formula	space group	functional	result
MgCdZnSe2S	C2	DFT (PBEsol)	average distance from S to its 4 nearest neighbors 2.423 Å; average distance from Se to its 4 nearest neighbors 2.556 Å
ScAgTiSeS3	C2/m	r2SCAN meta-GGA	average distance from S to its 4 nearest neighbors 2.510 Å; average distance from Se to its 4 nearest neighbors 2.624 Å
Cu<sub>2</sub>CdGeSe<sub>2</sub>S<sub>2</sub>	Fmm2, orthorhombic	r2SCAN meta-GGA	average distance from S to its 4 nearest neighbors 2.357 Å
Cu<sub>3</sub>Ga<sub>3</sub>S<sub>2</sub>O<sub>4</sub>	P-1, triclinic	DFT (PBEsol)	average distance from S to its 4 nearest neighbors 2.302 Å
Cd<sub>2</sub>ZnSeSTe	Cm, monoclinic	DFT (PBEsol)	average distance from S to its 4 nearest neighbors 2.506 Å; average distance from Se to its 4 nearest neighbors 2.605 Å
SnSO<sub>5</sub>	C2/c, monoclinic	r2SCAN meta-GGA	average distance from S to its 4 nearest neighbors 1.472 Å
Cu<sub>2</sub>HgGeTe<sub>3</sub>S	Cm, monoclinic	r2SCAN meta-GGA	average distance from S to its 4 nearest neighbors 2.390 Å; average distance from Te to its 4 nearest neighbors 2.656 Å
Li2Ga2Se3S	C2	HSE06 hybrid DFT	average distance from S to its 4 nearest neighbors 2.369 Å; average distance from Se to its 4 nearest neighbors 2.479 Å
monoclinic Cu<sub>2</sub>GeS<sub>3</sub>	-	r2SCAN meta-GGA	average distance from S to its 4 nearest neighbors 2.282 Å